Task: estimate the RPBE + Boltzmann transport with electron-phonon scattering result for B2 CaHg (remark: the same calculation in r2SCAN missed its lab check on Hall coefficients for a constant mean free path).
Answer: ordinary weak-field Hall coefficient at 295 K (negative if electron-like) 0.207 ×10⁻¹⁰ m³/C and phonon-limited Hall mobility at 295 K 1.7 cm²/(V s)

Q: What does r2SCAN + SOC + Boltzmann transport with a constant relaxation time give for BaPb3 (R-3m) (r2SCAN structure) (remark: the same calculation in r2SCAN missed its lab check on Hall coefficients for a constant mean free path; so anisotropic that a polycrystal's value can lie far from the mean)?
A: The ordinary weak-field Hall coefficient at 295 K (negative if electron-like) (field along a) is 0.238 ×10⁻¹⁰ m³/C, the ordinary weak-field Hall coefficient at 295 K (negative if electron-like) (field along c) is -1.28 ×10⁻¹⁰ m³/C and the ordinary weak-field Hall coefficient at 295 K (negative if electron-like) (averaged over directions) is -0.268 ×10⁻¹⁰ m³/C.

Q: What does PBEsol + Boltzmann transport with a constant mean free path give for tetragonal CaCoSi (P4/nmm, No. 129) (at the r2SCAN equilibrium geometry) (remark: the same calculation in r2SCAN missed its lab check; without dispersion, so weakly bound layers or chains may lie too far apart)?
A: The ordinary weak-field Hall coefficient at 295 K (negative if electron-like) (field along a) is 3.40 ×10⁻¹⁰ m³/C, the ordinary weak-field Hall coefficient at 295 K (negative if electron-like) (field along c) is 0.091 ×10⁻¹⁰ m³/C and the ordinary weak-field Hall coefficient at 295 K (negative if electron-like) (averaged over directions) is 2.30 ×10⁻¹⁰ m³/C.

Q: What does LAK + Boltzmann transport with a constant relaxation time give for orthorhombic Sc5Pd4Si6 (Immm, No. 71) (relaxed using the r2SCAN functional, a the shortest axis and c the longest) (remark: the same calculation in r2SCAN missed its lab check on Hall coefficients for a constant mean free path; so anisotropic that a polycrystal's value can lie far from the mean)?
A: The ordinary weak-field Hall coefficient at 295 K (negative if electron-like) (field along a) is -9.99 ×10⁻¹⁰ m³/C, the ordinary weak-field Hall coefficient at 295 K (negative if electron-like) (field along b) is 14.0 ×10⁻¹⁰ m³/C, the ordinary weak-field Hall coefficient at 295 K (negative if electron-like) (field along c) is 17.5 ×10⁻¹⁰ m³/C and the ordinary weak-field Hall coefficient at 295 K (negative if electron-like) (averaged over directions) is 7.17 ×10⁻¹⁰ m³/C.

Task: estimate the r2SCAN + Boltzmann transport with a constant mean free path result for B33 HfNi (crystal structure from r2SCAN, cell edges a, c, b in order of increasing length) (remark: this method missed its lab check; a component's sign depends on the scattering that is assumed; the bands' parts of the mean Hall coefficient nearly cancel, so unequal scattering could change even its sign).
Answer: ordinary weak-field Hall coefficient at 295 K (negative if electron-like) (field along a) -0.715 ×10⁻¹⁰ m³/C, ordinary weak-field Hall coefficient at 295 K (negative if electron-like) (field along b) 0.859 ×10⁻¹⁰ m³/C, ordinary weak-field Hall coefficient at 295 K (negative if electron-like) (field along c) -1.15 ×10⁻¹⁰ m³/C and ordinary weak-field Hall coefficient at 295 K (negative if electron-like) (averaged over directions) -0.334 ×10⁻¹⁰ m³/C

Q: What does LAK + Boltzmann transport with a constant relaxation time give for hexagonal Zr5AgPb3 (P63/mcm, No. 193) (at the r2SCAN equilibrium geometry) (remark: the same calculation in r2SCAN missed its lab check on Hall coefficients for a constant mean free path; the mean Hall coefficient's sign depends on the scattering that is assumed; so anisotropic that a polycrystal's value can lie far from the mean)?
A: The ordinary weak-field Hall coefficient at 295 K (negative if electron-like) (field along a) is -7.16 ×10⁻¹⁰ m³/C, the ordinary weak-field Hall coefficient at 295 K (negative if electron-like) (field along c) is 4.19 ×10⁻¹⁰ m³/C and the ordinary weak-field Hall coefficient at 295 K (negative if electron-like) (averaged over directions) is -3.38 ×10⁻¹⁰ m³/C.

Task: estimate the PBEsol + Boltzmann transport with a constant relaxation time result for PtSbSe (P213) (r2SCAN structure) (remark: the same calculation in r2SCAN missed its lab check on Hall coefficients for a constant mean free path; the mean Hall coefficient's sign depends on the scattering that is assumed).
Answer: ordinary weak-field Hall coefficient at 295 K (negative if electron-like) -4.63 ×10⁻¹⁰ m³/C

Task: estimate the PBEsol + Boltzmann transport with a constant mean free path result for C40 niobium disilicide (P6222, No. 180) (at the r2SCAN equilibrium geometry) (remark: the same calculation in r2SCAN missed its lab check; the mean Hall coefficient's sign depends on the scattering that is assumed).
Answer: ordinary weak-field Hall coefficient at 295 K (negative if electron-like) (field along a) 1.28 ×10⁻¹⁰ m³/C, ordinary weak-field Hall coefficient at 295 K (negative if electron-like) (field along c) 3.52 ×10⁻¹⁰ m³/C and ordinary weak-field Hall coefficient at 295 K (negative if electron-like) (averaged over directions) 2.03 ×10⁻¹⁰ m³/C

Q: What does HSE06 + Boltzmann transport with a constant mean free path give for rock-salt LaTe (Fm-3m) (r2SCAN structure) (remark: the same calculation in r2SCAN missed its lab check; without dispersion, so weakly bound layers or chains may lie too far apart)?
A: The ordinary weak-field Hall coefficient at 295 K (negative if electron-like) is -3.41 ×10⁻¹⁰ m³/C.

Task: estimate the r2SCAN + Boltzmann transport with a constant relaxation time result for safflorite (cobalt diarsenide) (Pnnm, No. 58) (at the r2SCAN equilibrium geometry, lattice constants ordered c < a < b) (remark: this method missed its lab check on Hall coefficients for a constant mean free path; a component's sign depends on the scattering that is assumed; so anisotropic that a polycrystal's value can lie far from the mean).
Answer: ordinary weak-field Hall coefficient at 295 K (negative if electron-like) (field along a) -1.95 ×10⁻¹⁰ m³/C, ordinary weak-field Hall coefficient at 295 K (negative if electron-like) (field along b) -1.92 ×10⁻¹⁰ m³/C, ordinary weak-field Hall coefficient at 295 K (negative if electron-like) (field along c) -4.07 ×10⁻¹⁰ m³/C and ordinary weak-field Hall coefficient at 295 K (negative if electron-like) (averaged over directions) -2.65 ×10⁻¹⁰ m³/C

Q: What does r2SCAN + SOC + Boltzmann transport with a constant mean free path give for monoclinic RhZn13 (C2/m, No. 12) (structure relaxed with r2SCAN, axes chosen so that a > b > c) (remark: the same calculation in r2SCAN missed its lab check; a component's sign depends on the scattering that is assumed)?
A: The ordinary weak-field Hall coefficient at 295 K (negative if electron-like) (averaged over directions) is 1.02 ×10⁻¹⁰ m³/C.

Q: What does HSE06 + Boltzmann transport with a constant mean free path give for Ta2Be17 (R-3m) (r2SCAN structure) (remark: the same calculation in r2SCAN missed its lab check)?
A: The ordinary weak-field Hall coefficient at 295 K (negative if electron-like) (field along a) is 4.01 ×10⁻¹⁰ m³/C, the ordinary weak-field Hall coefficient at 295 K (negative if electron-like) (field along c) is 0.804 ×10⁻¹⁰ m³/C and the ordinary weak-field Hall coefficient at 295 K (negative if electron-like) (averaged over directions) is 2.94 ×10⁻¹⁰ m³/C.